DFT results

At the r²SCAN level, O at the site of a nitrogen dangling bond with two Ga neighbours and one Al neighbour, near a Si$_3$N$_4$–polar Al$_{0.25}$Ga$_{0.75}$N interface (interface 2 (Si$_3$N$_4$ on N-polar Al$_{0.25}$Ga$_{0.75}$N(000-1)), 1.0 Å into the Al$_{0.25}$Ga$_{0.75}$N) (remark: one site in one model; shallow levels aren't counted) shows a stable charge from the valence band maximum to the conduction band minimum of Al$_{0.25}$Ga$_{0.75}$N of 0.00 e.